Computed values

According to rVV10, ScCoC2 in Amm2 (remark: doubtful: it includes the strain energy of another functional's geometry) has an E<sub>f</sub> of -0.4 eV atom⁻¹.
According to hybrid DFT (HSE06), SrCaGe2N2 in P4mm (1 + 1 superlattice) has an E<sub>f</sub> of -0.6 eV atom⁻¹.
At the rev-vdW-DF2 level, PNBr<sub>2</sub> in Cmc2<sub>1</sub> shows an E<sub>f</sub> of -0.5 eV atom⁻¹.
At the DFT (PBEsol) level, TiNbAl<sub>2</sub> in P4/mmm (2 + 2 superlattice) shows an E<sub>f</sub> of -0.4 eV atom⁻¹.
According to MS-B86bl, Hf<sub>2</sub>GaC in R3m (remark: doubtful: it includes the strain energy of another functional's geometry) has an E<sub>f</sub> of -0.8 eV atom⁻¹.
At the MS-B86bl level, Ir<sub>4</sub>Rh in I4/m (remark: doubtful: it includes the strain energy of another functional's geometry) shows an E<sub>f</sub> of 0.0 eV atom⁻¹.
According to DFT (PBEsol), ditantalum silicide (Ta<sub>2</sub>Si) in I4/mcm has an E<sub>f</sub> of -0.6 eV atom⁻¹. When Ta2Si (I4/mcm) is measured, the formation enthalpy is -30 kcal/mol (298 K).
At the DFT (PBEsol) level, AgPSe in Pnma shows an E<sub>f</sub> of 0.0 eV atom⁻¹.
According to DFT (PBEsol), lanthanum lutetium oxide (LaLuO<sub>3</sub>) in P2/c (2 + 2 superlattice) has an E<sub>f</sub> of -3.5 eV atom⁻¹.
According to DFT (PBEsol), C15 NbCo2 in Fd-3m has an E<sub>f</sub> of -0.2 eV atom⁻¹. In experiments on it, the formation enthalpy is -13.7 kcal/mol (298 K).
At the DFT (PBEsol) level, Ca2Cu2AsSb in Pmma shows an E<sub>f</sub> of -0.7 eV atom⁻¹.
At the r2SCAN+rVV10 level, ordered Pd<sub>3</sub>Al<sub>0.5</sub>In<sub>0.5</sub> in R-3m (2 + 2 superlattice) (remark: doubtful: it includes the strain energy of another functional's geometry) shows an E<sub>f</sub> of -0.5 eV atom⁻¹.
At the hybrid DFT (HSE06) level, In2SeS in P4/nmm (4 + 4 superlattice) shows an E<sub>f</sub> of -0.4 eV atom⁻¹.
According to MACE-MPA-0 (machine-learned potential), Cr<sub>4</sub>CoNiB<sub>4</sub> in Pmmm (1 + 1 superlattice) has an E<sub>f</sub> of -0.4 eV atom⁻¹.
At the WC level, YCu<sub>3</sub>P<sub>2</sub> in P-3m1 (remark: doubtful: it includes the strain energy of another functional's geometry) shows an E<sub>f</sub> of -0.6 eV atom⁻¹.
According to DFT (PBEsol), dirubidium manganese tetrachloride (Rb<sub>2</sub>MnCl<sub>4</sub>) in I4/mmm (remark: not the ground state) has an E<sub>f</sub> of -1.6 eV atom⁻¹.